The C-vacancy pair (CGe–VGe) in germanium-I (at the measured lattice, charge -1, spin 1/2, about Cs symmetry, nucleus: Ge with 4 Ge at 2.44 to 2.45 Å, 6.43 Å from the atom with the most spin) was studied in hybrid DFT (HSE06) (remark: sensitive to the k-mesh; the isotropic part lacks core polarization), where its isotropic ⁷³Ge hyperfine coupling a equals -2.13 MHz and its axial ⁷³Ge hyperfine coupling b (A∥ = a + 2b) equals -0.61 MHz.